First-principles data

SCAN run on PtLiAgH2 (platinum lithium silver hydride) (C2/c) (remark: doubtful: it includes the strain energy of another functional's geometry) finished: energy relative to the composition-weighted average of PtAg2H2 and PtLi2H2 in their Immm forms = 14.27 meV/atom